{"formula": "Cs2TiBr5I", "sg": "I4mm, tetragonal", "case": "ε_biax = +1% in the (110) plane", "xc": "LDA", "average volume per atom [Å3/atom]": 32}
{"formula": "ScTiFe2Re2", "sg": "Imm2", "xc": "MACE-MPA-0 (machine-learned potential)", "remark": "doubtful: the cell and its end members may not have kept one structure", "ΔH_mix relative to ScTiFe4 (F-43m) and ScTiRe4 (F-43m) [meV atom⁻¹]": 29.05}
{"formula": "ScNbO4", "sg": "C2/m", "xc": "r²SCAN+D3(BJ)-ATM", "lowest ω_opt(Γ) (< 0 if imaginary) [cm^-1]": 84.56, "mean high-frequency relative permittivity": 4.289, "mean long-wavelength refractive index": 2.071}
{"formula": "GaSH", "sg": "P1, triclinic", "xc": "r²SCAN+D3(BJ)", "calculated bandgap energy [eV]": 2.6}
{"formula": "Sn2CN4", "sg": "Aea2, orthorhombic", "xc": "r²SCAN+D3(BJ)", "calculated bandgap energy [eV]": 2.1}
{"formula": "Ga7P2AsSb4", "sg": "R3m, rhombohedral", "xc": "r2SCAN", "a-axis length [Å]": 4.158, "unit-cell edge length c [Å]": 71.38, "crystallographic density Dx [g/cc]": 5.182, "⟨dNN⟩ [Å]": 2.486}
{"formula": "Ti2NiAu", "sg": "P4mm, tetragonal", "case": "+2.4% biaxial strain parallel to (100), zero out-of-plane strain", "xc": "MACE-MPA-0 (machine-learned potential)", "remark": "without LO-TO splitting", "ω_max(Γ) [cm^-1]": 262}
{"formula": "zinc blende gallium arsenide", "sg": "F-43m, cubic", "case": "under uniaxial strain of +4.5% in the [001] direction, other dimensions fixed", "xc": "PET-OMat-S (machine-learned potential)", "ΔE vs. the undeformed cell [meV atom⁻¹]": 14.26, "uniaxial normal stress (compression negative) [GPa]": 4.130}
{"formula": "Hf2TaV3N6", "sg": "R32", "xc": "PBEsol", "average volume per atom [Å3/atom]": 10}
{"formula": "Nb6Cr", "sg": "C2/m, monoclinic", "case": "-0.5% strain applied along the [100] axis", "xc": "r2SCAN", "average volume per atom [Å3/atom]": 17}
{"formula": "Cu2ZnI4", "sg": "P-42m", "xc": "AM05", "average volume per atom [Å3/atom]": 32}
{"formula": "Cu2CdSnTe4", "sg": "I-42m", "case": "+1.6% uniaxial strain along [001], other dimensions held", "xc": "PBEsol", "ΔE vs. the undeformed cell [meV atom⁻¹]": 1.586, "uniaxial normal stress (compression negative) [GPa]": 1.070}